First-principles data

Within vdW-DF2, NiAl<sub>3</sub> in C2/m (ε_[100] = +2%, uniaxial) (remark: doubtful: it relaxed to a cell whose proportions differ from the given one's by over 8%) is found to have a N(E) within ~0.2 eV of E<sub>F</sub> of 0.458 states/eV per atom, a Fermi velocity averaged over the Fermi surface of 6.723 10⁵ m/s, an elastic strain energy of 1.483 meV per atom and a uniaxial stress (+ tensile, − compressive) of 1.075 GPa.
Within HSE06, Ti<sub>7</sub>Au in P4/mmm is found to have a N(E) within ~0.2 eV of E<sub>F</sub> of 0.832 states/eV per atom.
HfPtGe in P-62m was studied in LDA, where its N(E) within ~0.2 eV of E<sub>F</sub> equals 0.361 states/eV per atom.
Ag2Al7 in P-31m was studied in HSE06 (remark: doubtful), where its N(E) within ~0.2 eV of E<sub>F</sub> equals 0.258 states/eV per atom.
Au<sub>3</sub>Ag in Cmmm was studied in HSE03, where its N(E) within ~0.2 eV of E<sub>F</sub> equals 0.267 states/eV per atom and its Fermi velocity averaged over the Fermi surface equals 13.05 10⁵ m/s.
Within HSE06, Y<sub>3</sub>IrNi<sub>2</sub>Al<sub>3</sub> in P-62m (fixed Y<sub>3</sub>IrPd<sub>2</sub>Al<sub>3</sub> cell) is found to have a N(E) within ~0.2 eV of E<sub>F</sub> of 0.584 states/eV per atom.
Within PBEsol, Ta<sub>3</sub>InB in Pm-3m (fixed Zr<sub>3</sub>InB cell) is found to have a N(E) within ~0.2 eV of E<sub>F</sub> of 1.292 states/eV per atom, an orientationally averaged unscreened plasma frequency of 3.229 eV and a ⟨ρλ⟩ (orientational average) of 11.09 10⁻¹⁶ Ω m².
In experiments on unstrained CoNi3 (Fm-3m), the ordered moment is 1.9 μB (for Co, neutron diffraction). CoNi<sub>3</sub> in R-3m (+2.4% (0001) biaxial strain) was studied in PBEsol+SOC, where its N(E) within ~0.2 eV of E<sub>F</sub> equals 1.354 states/eV per atom, its maximum local spin moment equals 1.711 μB and its magnitude of the largest atomic orbital magnetic moment equals 0.081 μB.